DFT results

Task: estimate the PBE0-D3(BJ) result for the gas-phase reaction Fe(mmp)2 → Fe(mmp) + mmp (mmp: 1-methoxy-2-methyl-2-propoxo).
Answer: shortest Fe-O distance to the leaving ligand in the reactant 1.854 Å, longest Fe-O distance to the leaving ligand in the reactant 2.197 Å, total Wiberg-Mayer bond order to the leaving ligand 0.65, Bader charge on the leaving ligand in the reactant -0.69 e and electronic dissociation energy to unrelaxed fragments 456 kJ/mol